GGA-PBE predicts that the (100) facet of stishovite (silicon(IV) oxide) [#136] (film 10.6 angstroms in thickness) has an ionisation energy of 8.6 eV. In experiments on SiO2 (amorphous), the ionisation energy is 9.4 eV.
GGA-PBE gives the (100) facet of tetragonal molybdenum(IV) oxide (film 7.0 angstroms in thickness) (remark: doubtful: the run may have ended in a false, metastable or unconverged electronic or spin state) an electronic DOS in a window of about ±0.2 eV centered on the Fermi energy of 0.846 states/eV per atom, a spin polarisation near the Fermi level of 4.84 % and a maximum spin magnetic moment on a single atom of 1.169 Bohr magnetons.
rev-vdW-DF2 predicts that a (11-20) film of BaSi2 (about 10 Å thick, with Y for the outermost Ba) has an electron work function of 4.5 eV.
PW91 gives a freestanding sheet of TiSnS2Te2 (remark: doubtful) an electron work function of 5.5 eV.
MACE-MPA-0 (machine-learned potential) gives the (110) facet of W2CoNi [#47] (film 6.4 angstroms in thickness) a specific surface energy of 2.5 J m⁻².
MACE-MPA-0 (machine-learned potential) gives SiGeN2O [Cc] a mean atomic volume of 13 Å^3/atom.
HSEsol gives a sheet of SnS2 a computed largest energy gap near the Fermi level of 2.327 eV and a computed ε(lowest unoccupied) − ε(highest occupied) of 2.327 eV.
HSE predicts that the (010) facet of KCdCl3 (potassium trichlorocadmate) [#62] (film 8.1 angstroms in thickness) has a computed smallest direct gap of 5.070 eV.
vdW-DF-cx gives a freestanding sheet of BaZrTe6 [#38] (thickness 1 layer) (remark: doubtful: it includes the strain energy of another functional's geometry) a ΔE_f of -0.6 eV per atom.
GGA-PBE predicts that the (001) facet of β-zirconium monosilicide [#63] (film 9.4 angstroms in thickness) (remark: doubtful) has an electronic DOS in a window of about ±0.2 eV centered on the Fermi energy of 0.322 states/eV per atom.
GGA-PBE predicts that neutral antisite S on the Se sublattice (S_Se) in Pb3S2Se [#164] (36-atom supercell, elemental reference states) (remark: doubtful: it includes the strain energy of another functional's geometry) has an energy of formation of 0.0 eV.
optB88-vdW predicts that ordered Mg0.75Zn0.25Te0.25Se0.75 [#74] (remark: doubtful: it includes the strain energy of another functional's geometry) has a ΔE_f of -0.9 eV per atom.
MACE-MPA-0+D3(BJ) (machine-learned potential) gives substitutional Si on the N site (Si_N) in Ga2Al2NP3 [#5] (1 of 4 replaced) a substitutional energy of 2.7 eV.
PBE+D3(BJ) predicts that a freestanding sheet of ordered Hf0.5Zr0.5SSe [#8] (2-layer stack) has a harmonic mean of the directional hole effective masses of 0.209 m_e.
PBE+D3 gives Te11Se [#5] (remark: doubtful: it includes the strain energy of another functional's geometry) a mixing energy relative to Te and Se in the P3121 structure of -1.653 meV/atom.
HSE predicts that a neutral S monovacancy (V_S) in a sheet of WSSe (36 atoms per supercell) (remark: doubtful) has an ionisation energy of 6.1 eV.